{"formula": "monoclinic HfO2", "sg": "P21/c", "case": "Cu_{i}–N_{O} pair, charge -1, spin 1/2, on the O site with 4 Hf at a mean 2.20 Å, about C1 symmetry, nucleus: Hf with 7 O at 2.03 to 2.29 Å, 4.3 Å from the atom with the most spin", "xc": "DFT-HSE06", "remark": "hardly checked against measurements for such a metal; this charge is never the stable one; the orbital term is left out, and may be large; the isotropic part lacks core polarization", "isotropic ¹⁷⁷Hf hyperfine coupling a [MHz]": 39.0, "axial ¹⁷⁷Hf hyperfine coupling b (A∥ = a + 2b) [MHz]": 1.22}
{"formula": "single adatom of Ru at a step of type A (square microfacet) on Ru(0001), its edge row having Co in every third site", "xc": "DFT-PBEsol", "remark": "functionals disagree on its spin; the added element's arrangement is assumed", "distance to the nearest Ru atom (at the step's foot) [Å]": 2.45, "Bader charge (at the step's foot) [e]": -0.04, "magnitude of its Hirshfeld spin moment (at the step's foot) [μB]": 0.00}
{"formula": "aqueous conversion of [Sn(C2H3N3)2(H2O)3]²⁺ (roughly square pyramidal, singlet, ligand bound by 2 ring N, protonated at ring N ×2) to [Sn(C2H3N3)2(H2O)]²⁺ (trigonal pyramidal, singlet, ligand bound by 2 ring N, protonated at ring N ×2)", "case": "balanced by liquid water; ligand, in any protonation state: 1,2,4-triazole", "xc": "LC-ωPBE-D3(BJ)/SMD//B3LYP-D4 with no outer waters", "remark": "not checked against measurements", "standard Gibbs energy change at 25 °C [kJ/mol]": -9.8}
{"formula": "otherwise clean GaSb(110)", "case": "reaction AsH2C(CH3)3(g) + CH3* → AsHC(CH3)3* + CH4(g) (exchange with a surface group; the molecule's H atom bonds to the surface group's C atom, and the rest of the molecule stays on the surface) at a surface Ga atom, a neighbouring Sb bears H, 1.58 nm² cell", "xc": "r2SCAN+rVV10", "remark": "not checked against measurements", "adsorption energy before reaction (negative if bound) [eV]": -1.04, "reaction energy (from the separated reactants to the separated products) [eV]": -0.92, "reaction energy (from the separated reactants to the adsorbed products, before desorption) [eV]": -1.12, "desorption energy of the gaseous product [eV]": 0.20}
{"formula": "the aqueous cleavage of the Si-N bond of Si(NH2)2(OH)-N(SiH3)2 (a cluster model of silicon nitride) by two HF", "case": "3 further explicit waters, etchant at 1 mol/L, its parts already together, associative path", "xc": "LC-ωPBE-D3(BJ)/SMD//B3LYP-D4", "remark": "this method missed its lab check", "Gibbs energy of the reactant complex relative to the separated reactants (25 °C) [kJ/mol]": -6.1, "Gibbs energy of the first transition state relative to the separated reactants (Si-F forms and H transfer, 25 °C) [kJ/mol]": 14.8, "Gibbs energy of the first intermediate relative to the separated reactants (adduct, 25 °C) [kJ/mol]": -30.3, "Gibbs energy of the second transition state relative to the separated reactants (2 H transfers, 25 °C) [kJ/mol]": -20.7, "Gibbs energy of the second intermediate relative to the separated reactants (adduct, 25 °C) [kJ/mol]": -74.0, "Gibbs energy of the third transition state relative to the separated reactants (Si-F forms, 25 °C) [kJ/mol]": -47.8}
{"formula": "TiF4 surface species on the silicon termination of C54-TiSi2(111) with N(CH3)2 preadsorbed at an areal density of 3.7 nm⁻²", "case": "periodic surface cell of 1.36 square nanometres", "xc": "RPBE//rev-vdW-DF2", "remark": "the same calculation in rev-vdW-DF2 missed its lab check on clean surfaces", "adsorption energy (negative if bound) [eV]": 0.02, "change in adsorption energy from the clean surface (positive if weaker) [eV]": -0.07}
{"formula": "wurtzite AlN co-doped with Mg (8.33% of cation sites) and Zr (8.33% of cation sites)", "case": "(0001) film biaxially strained by +2%, one Al40Mg4Zr4N48 SQS, P reversal in 48 f.u., lowest path found, path unconstrained", "xc": "HSE06 on r2SCAN+rVV10 geometries", "remark": "not checked against measurements", "switching barrier [meV per formula unit]": 69.2}
{"formula": "4H-SiC", "sg": "P63mc", "case": "interstitial C next to interstitial O, net spin 0 μB at charge +2 and 1 μB at charge +1", "xc": "DFT-HSE06", "remark": "such values missed their lab check", "emission width at 0 K (electron capture at charge +2) [eV]": 0.44, "emission width at 0 K (hole capture at charge +1) [eV]": 0.45}
{"formula": "MgO", "sg": "Fm-3m", "case": "N_{O}–N_{O} pair, charge-state-specific ground-state geometry", "xc": "DD-r2SCAN", "remark": "the supercell may bias an open shell's anisotropy; not checked against measurements", "slope of the formation energy with tensile biaxial strain in the (001) plane (charge +3, Fermi level at the valence band top, minimum over orientations) [meV/%]": -370, "slope of the formation energy with tensile biaxial strain in the (001) plane (charge +3, Fermi level at the valence band top, maximum over orientations) [meV/%]": -322, "slope of the formation energy with tensile strain under uniaxial stress along [110] (charge +3, Fermi level at the valence band top, minimum over orientations) [meV/%]": -213, "slope of the formation energy with tensile strain under uniaxial stress along [110] (charge +3, Fermi level at the valence band top, maximum over orientations) [meV/%]": -134}
{"formula": "GaN(10-10) with all Ga on-top sites singly occupied by OH and all N on-top sites by H", "case": "band of the Ga-O stretch of OH bonded to Ga (mixed with the antisymmetric Ga-N stretch of NH bonded to three Ga; 6 modes per cell), slab model with a cell area of 1.0 nm²", "xc": "DFT-PBEsol", "harmonic wavenumber (intensity-weighted mean) [cm-1]": 622}
{"formula": "cubic La2O3", "case": "point defect Si_{O}", "xc": "DFT-HSE06", "remark": "this charge state isn't settled", "distance from the Si atom to its nearest neighbour, O (charge +6) [Å]": 1.63, "displacement of the Si atom from the lattice site (charge +6) [Å]": 2.54, "distance from the Si atom to its nearest neighbour, O (charge +5) [Å]": 1.63, "displacement of the Si atom from the lattice site (charge +5) [Å]": 2.59, "distance from the Si atom to its nearest neighbour, O (charge +4) [Å]": 1.68, "displacement of the Si atom from the lattice site (charge +4) [Å]": 2.56}
{"formula": "Ni3Si", "sg": "Pm-3m", "case": "interstitial Ge (Ge_{i}) diffusion", "xc": "DFT-r2SCAN", "remark": "not checked against measurements", "migration barrier (within the (100) plane) [eV]": 0.81, "migration barrier (in all three dimensions) [eV]": 1.25, "solution energy at the highest saddle (against bulk Ge) [eV]": 4.73}
{"formula": "gaseous MoCl5(NHMe2)", "case": "name: pentachloro(dimethylamine)molybdenum", "xc": "binary-encounter-Bethe (BEB) theory on G0W0 levels//ωB97X-D3(BJ)", "remark": "not checked against measurements", "electron-impact ionization rate coefficient (Maxwellian electrons, kT = 2 eV) [m³/s]": 7.2e-16, "electron-impact ionization rate coefficient (Maxwellian electrons, kT = 3 eV) [m³/s]": 6.4e-15, "electron-impact ionization rate coefficient (Maxwellian electrons, kT = 5 eV) [m³/s]": 4.3e-14, "electron-impact ionization rate coefficient (Maxwellian electrons, kT = 10 eV) [m³/s]": 2.3e-13}
{"formula": "reaction Ni(EtCp)2* → Ni(EtCp)* + (EtCp)* on Al/Ni-terminated NiAl(110) precovered with 11.0 H per nm²", "case": "periodic surface cell of 1.64 square nanometres", "xc": "optB88-vdW//rev-vdW-DF2", "remark": "the same calculation in rev-vdW-DF2 missed its lab check on clean surfaces' barriers; the clean surface's value is doubtful", "energy of the transition state less that on the clean surface, both relative to the gas [eV]": -0.10}
{"formula": "RhSi", "sg": "Pnma", "case": "Ir migration by the vacancy mechanism, on Rh's site, paired with a vacancy of Rh, axes b < a < c", "xc": "optB86b-vdW on r2SCAN geometries", "remark": "not checked against measurements; activation energies built on it missed their lab check", "migration barrier (along [100]) [eV]": 2.85, "upper bound on the migration barrier (within the (001) plane) [eV]": 3.12, "upper bound on the migration barrier (in all three dimensions) [eV]": 3.53, "top of the highest hop in which the guest moves (above the lowest guest-vacancy pair) [eV]": 2.85}
{"formula": "amorphous indium gallium oxide with an atomic In:Ga ratio of 2:1", "case": "Ga atom (bonded to 6 O; 2.67 Å from the defect) at interstitial H (charge -1; as a hydroxyl; nearest metals In at 2.5 Å, Ga at 2.7 Å, In at 2.8 Å, In at 2.8 Å and Ga at 2.9 Å)", "xc": "LAK on r2SCAN geometries", "remark": "such values missed their lab check; a learned potential made the glass; it may ionize in a larger cell; metals trap two of the electrons, and in HSE06 such forms are almost never as stable as charge +1; includes a lasting rearrangement of the glass", "quadrupole coupling C_Q of ⁷¹Ga [MHz]": 21.0}
{"formula": "polar Pca2₁ Hf0.25Zr0.75O2 containing Ba on 3.12% of cation sites together with compensating O-site vacancies on 1.56% of O sites", "case": "zero external stress, one Zr24Hf7BaO63 SQS supercell, one domain, index 1 for the long axis and 3 for the polar axis, pointing along P relative to fluorite", "xc": "r2SCAN+rVV10", "remark": "not checked against measurements", "piezoelectric constant d33 [pm/V]": -2.5, "piezoelectric constant d31 [pm/V]": -2.4, "piezoelectric constant d32 [pm/V]": -3.7, "piezoelectric constant d15 [pm/V]": -3.1, "piezoelectric constant d24 [pm/V]": 7.2, "piezoelectric constant d33,f of a clamped film (along c) [pm/V]": -4.46}
{"formula": "zinc-blende SiGe", "case": "point defect Cr_{Si}, an ordered alloy, charge 0, spin 1, about Td symmetry, nucleus: Si with 4 Ge at 2.40 Å, 6.79 Å from the atom with the most spin, mean of 12 alike", "xc": "PBEsol on HSE06 geometries", "remark": "may be spin-contaminated; the isotropic part lacks core polarization", "isotropic ²⁹Si hyperfine coupling a [MHz]": -0.56, "axial ²⁹Si hyperfine coupling b (A∥ = a + 2b) [MHz]": 0.06}
{"formula": "amorphous indium zinc oxide with an atomic In:Zn ratio of 1:3", "case": "O atom (bonded to 1 In and 3 Zn at 1.95 to 2.14 Å), quenched sample no. 7, free of defects", "xc": "DFT-r2SCAN", "remark": "such values missed their lab check; a learned potential made the glass", "quadrupole coupling C_Q of ¹⁷O [MHz]": 1.70, "field-gradient asymmetry η": 0.75}
{"formula": "prereaction complex for gas-phase formation of Ta(NH2)2Cl3 and HCl from Ta(NH2)Cl4 and NH3 by protonolysis", "case": "singlet spin state", "xc": "ωB97X-D3(BJ)", "H-Cl distance (bond that the reaction forms) [Å]": 2.71, "H-Cl Mayer bond order (bond that the reaction forms)": 0.00}
{"formula": "Ge4Se3S", "sg": "P-1", "case": "point defect Mo_{Ge}, ordered alloy, Wyckoff 2i, site coordination 1 S + 2 Se, d_avg = 2.53 Å", "xc": "DD-RSH-CAM", "zero phonon line (hole capture at charge 0) [eV]": 0.79, "relaxation energy (hole capture at charge 0) [eV]": 0.25, "mean phonon energy (hole capture at charge 0) [meV]": 25, "lower bound on the Huang Rhys factor (hole capture at charge 0)": 9.8, "classical barrier to nonradiative capture (hole capture at charge 0) [eV]": 0.30, "emission peak if radiative (hole capture at charge 0) [eV]": 0.55}
{"formula": "rhombohedral perovskite LaAlO3", "case": "point defect Ni_{Al}, charge +1, atom: O with 1 Ni at 1.88 Å, 1 Al at 1.98 Å and 4 La at 2.50 to 2.90 Å, 1.9 Å from the defect", "xc": "r2SCAN ΔSCF", "remark": "such values missed their lab check", "initial-state part of the O 1s shift (relative to the perfect crystal) [eV]": 0.88}
{"formula": "α-Al2O3", "sg": "R-3c", "case": "Si on Al's site next to Zr on Al's site, charge 0, C3 symmetry, atom: the defect's Si, with 3 O as neighbours", "xc": "DFT-r2SCAN", "on-site force constant (stiffest axis, with all other atoms held) [eV/Å²]": 29.9, "on-site force constant (middle axis, with all other atoms held) [eV/Å²]": 29.6, "on-site force constant (softest axis, with all other atoms held) [eV/Å²]": 29.5}
{"formula": "hydroxylated anatase TiO2(001) surface (4.7 terminal OH/nm²)", "case": "surface Ti atom (bonded to 6 O; 1.5 Å below the adsorbate-free surface's top heavy atom) beside intact adsorbed Hf(NMe2)4, surface coverage 0.78 nm⁻²", "xc": "PBEsol ΔSCF on r2SCAN+rVV10 geometries", "remark": "its lab check passed, but had no case like this; the real surface's full reconstruction is left out; its calibration, in a metal, may not carry over; at best metastable, as a reacted form is lower; less sure, as electrons probably drifted into a level that the hole pulls down; less sure for a transition metal in a compound", "core-level Ti 2p3/2 binding energy (from the vacuum level of the adsorbate-free surface, calibrated to one measured line) [eV]": 462.97}
{"formula": "WC", "sg": "P-6m2", "case": "dissolved Re, rich limits set by the pure elements or spontaneous vacancies, ignoring other compounds", "xc": "DFT-r2SCAN", "remark": "this method missed its lab check", "equilibrium activation energy of diffusion by W vacancies, from its most stable site (W-rich) [eV]": 10.57, "equilibrium activation energy of diffusion by W vacancies, from its most stable site (C-rich) [eV]": 10.11}
{"formula": "gas-phase dissociative ionization e⁻ + ZrCl3(dmae) → ZrCl3 + dmae⁺ (rearranged) + 2 e⁻", "case": "dmae: 2-dimethylaminoethoxo", "xc": "B2GP-PLYP-D3(BJ)//ωB97X-D3(BJ)", "remark": "not checked against measurements", "thermochemical threshold energy at 0 K [eV]": 10.43}
{"formula": "single Cu adatom at a close-packed step of Pt(100)", "xc": "r2SCAN+rVV10", "remark": "this method missed its lab check on barriers; the program warned about an electronic state", "hopping barrier on the upper terrace [eV]": 0.821, "hopping barrier along the step's foot [eV]": 0.589, "barrier for descending the step by a hop, from its upper edge [eV]": 0.904, "Ehrlich-Schwoebel barrier by a hop (descent saddle less terrace saddle) [eV]": 0.129, "barrier for descending the step by exchange, from its upper edge [eV]": 1.141, "Ehrlich-Schwoebel barrier by exchange (descent saddle less terrace saddle) [eV]": 0.366}
{"formula": "reaction Al(Me-amd)(CH3)2* → Al(Me-amd)(CH3)* + CH3* on Al-terminated Ni2Al3(10-11)", "case": "Me-amd: N,N'-dimethylacetamidinate", "xc": "harmonic transition-state theory on rev-vdW-DF2", "remark": "this method missed its lab check on barriers", "log10 of the forward rate constant in s⁻¹ (200 °C)": 7.9, "log10 of the forward rate constant in s⁻¹ (300 °C)": 8.8, "log10 of the forward rate constant in s⁻¹ (400 °C)": 9.4, "log10 of the backward rate constant in s⁻¹ (300 °C, per site at unit coverages)": 1.9, "log10 of the reaction probability per collision from the gas (300 °C)": 0.0}
{"formula": "BAs (F-43m) with Si on 6.25% of the As sites (2.3×10²¹ cm⁻³)", "case": "periodic array of neutral dopants, at the undoped r2SCAN lattice, no spin-orbit coupling", "xc": "HSE06 on r2SCAN geometries", "remark": "this method missed its lab check", "calculated change in the band gap (undoped host with as many holes in jellium) [eV]": -0.035, "optical effective mass (undoped host with as many holes in jellium) [m_e]": 0.374, "unscreened plasma energy (undoped host with as many holes in jellium) [eV]": 2.90}
{"formula": "the aqueous cleavage of the Ge-O bond of Ge(OH)3-OSiH3 (a cluster model of SiGe's oxide) by acid hydrolysis with H3O⁺", "case": "no further explicit waters, etchant at 1 mol/L, associative path", "xc": "PBE0-D3(BJ)/SMD//B3LYP-D4", "remark": "this method missed its lab check; the vibrations don't confirm a saddle; with so few waters the separated reactants lie too high, so the etchant seems too reactive", "Gibbs energy of the second transition state relative to the separated reactants (Ge-O breaks, 25 °C) [kJ/mol]": 42.5}
{"formula": "NH-decorated O vacancy near the interface of Al2O3 on an Si(001) substrate", "case": "0.2 Å into amorphous Al2O3 from interface 1, the upper Si(001) face against Al2O3", "xc": "DFT-HSE06", "remark": "one site in one model; not checked against measurements", "passivation reaction energy (negative if exothermic) exchanging atoms with N2 molecules and H2 molecules (Fermi level at mid-gap of Si) [eV]": -1.86, "passivation reaction energy (negative if exothermic) from NH3, releasing H2 (Fermi level at mid-gap of Si) [eV]": -0.75}
{"formula": "pyridine adsorbed on bare tetragonal SrTiO3(001), SrO-ended", "case": "coverage 0.83 per nm², intact", "xc": "HSE06-D3//r2SCAN+rVV10", "remark": "the real surface's reconstruction is left out", "adsorption energy (negative if bound) [eV]": -0.88}